Computed values

Formula & Space group & Theory & Remark & Net magnetic moment [μB per atom] \\
\hline
Pb2O3 & R3c & DFT-HSE06 & - & 0.00 \\
Sc₄Ir₃Tl₂ & Cmmm, #65 & DFT-r2SCAN & - & 0.00 \\
lanthanum scandate & R3c, #161 & DFT-HSE06 & - & 0.00 \\
FeTaSb7(BF4)7F36 & Pm & r2SCAN+rVV10 & the magnetic order is undecided & 0.06 \\
BiSb₃Te₆ & R3m, #160 & r2SCAN+rVV10 & - & 0.00 \\
CuFe7Zr8F48 & C2/m & r2SCAN+U & the magnetic order is undecided & 0.05 \\
ScTaBC & Cmcm, #63 & DFT-r2SCAN & - & 0.00 \\
Si2O(BO3)2 & R-3 & DFT-r2SCAN & - & 0.00 \\
Tl₂Pb₂S₃ & R3̄m, #166 & rev-vdW-DF2 & - & 0.00 \\
RhAsSe & P2₁3, #198 & r2SCAN+rVV10 & - & 0.00 \\
NaLi₄Mg₄Zn₅BeAl₅Te₂₀ & P1, #1 & DFT-r2SCAN & - & 0.00 \\
Ti₄C₃N & R3̄m, #166 & DFT-r2SCAN & - & 0.00 \\
ScCoGe & Pnma, #62 & DFT-r2SCAN & - & 0.00 \\
Mo₃Ga₂N & P4₁32, #213 & DFT-r2SCAN & - & 0.00 \\
PdAg₃ & I4/mmm, #139 & DFT-r2SCAN & - & 0.00 \\
AgMgGaTe₃ & Cm, #8 & r2SCAN+rVV10 & - & 0.00 \\